Computed values

With r2SCAN ΔSCF on r2SCAN+rVV10 geometries, we obtain for a surface Hf atom (bonded to 6 O, and to F of the adsorbate; 1.7 Å below the adsorbate-free surface's top heavy atom; Hf-O 1.96 to 2.56 Å, Hf-adsorbate F 2.33 Å) beside reacted NF3 (split into FN (on O) and 2 × F (on Hf)) on hydroxylated m-HfO<sub>2</sub>(-111) with terminal and bridging OH coverages of 2.3 and 2.3 nm⁻² (coverage = 0.76/nm2) (remark: its lab check passed, but had no case like this; other products may be lower; less sure for a transition metal in a compound) a core-level Hf 4f7/2 binding-energy shift (relative to the substrate's own line) of 0.53 eV, an initial-state part of the Hf 4f7/2 shift (relative to the substrate's own line) of 0.36 eV and a final-state (screening) part of the Hf 4f7/2 shift (relative to the substrate's own line) of 0.17 eV.